Within r2SCAN+rVV10, (ethylcyclopentadienyl)(pyrrolyl)ruthenium adsorbed on a full inhibitor layer of bis(dimethylamino)dimethylsilane (bound by SiMe2(NMe2)2 + H* → SiC4H12N* + C2H7N; 2.1 per nm²) on amorphous SiO₂ surface with an OH density of 4.1 nm⁻² (1.45 nm² cell) (remark: one patch of a glass that a learned potential made; the slab has a lower form) is found to have a smallest separation between an N atom of the molecule and an H atom of an inhibitor of 2.59 Å, a z-position of the precursor Ru relative to the top heavy atom of the undisturbed layer of 1.2 Å and a Bader net charge of the adsorbate of 0.01 e.

Within r2SCAN+rVV10, bis(tert-butylimido)bis(dimethylamido)molybdenum adsorbed on a full inhibitor layer of (dimethylamino)trimethylsilane (bound by SiMe3(NMe2) → SiC5H14N* + ½ H2; 2.0 per nm²) on bare Mo(110) (1.54 nm² cell) (remark: the inhibitors move aside, over an unknown barrier) is found to have a smallest separation between an N atom of the molecule and an H atom of an inhibitor of 2.37 Å, a z-position of the precursor Mo relative to the top heavy atom of the undisturbed layer of 1.5 Å and a Bader net charge of the adsorbate of -0.05 e.

Within r2SCAN+rVV10, tetrakis(dimethylamido)hafnium adsorbed on a full inhibitor layer of butylphosphonic acid (bound by BuPO3H2 + OH* → PC4H10O3* + H2O; 3.3 per nm²), less one molecule per cell, on amorphous HfO2 with 6.7 OH per nm² (1.19 nm² cell) (remark: one patch of a glass that a learned potential made) is found to have a smallest separation between an N atom of the molecule and an H atom of an inhibitor of 1.78 Å, a z-position of the precursor Hf relative to the top heavy atom of the undisturbed layer of -0.7 Å and a Bader net charge of the adsorbate of 0.08 e.

(cyclopentadienyl)tris(dimethylamido)hafnium adsorbed on a full inhibitor layer of 1,2,4-triazole (bound by triazole → C2H3N3*; 2.7 per nm²) on clean tungsten (110) surface (1.48 nm² cell) was studied in r2SCAN+rVV10, where its smallest separation between an N atom of the molecule and an H atom of an inhibitor equals 2.30 Å, its z-position of the precursor Hf relative to the top heavy atom of the undisturbed layer equals 3.3 Å and its Bader net charge of the adsorbate equals -0.01 e.

Tetrakis(dimethylamido)hafnium adsorbed on a full inhibitor layer of aniline (bound by aniline → C6H6N* + ½ H2; 1.9 per nm²) on bare Ru(0001) (1.57 nm² cell) was studied in r2SCAN+rVV10, where its smallest separation between an N atom of the molecule and an H atom of an inhibitor equals 2.24 Å, its smallest separation between an Hf atom of the molecule and an N atom of an inhibitor equals 2.61 Å, its z-position of the precursor Hf relative to the top heavy atom of the undisturbed layer equals 2.5 Å and its Bader net charge of the adsorbate equals 0.03 e.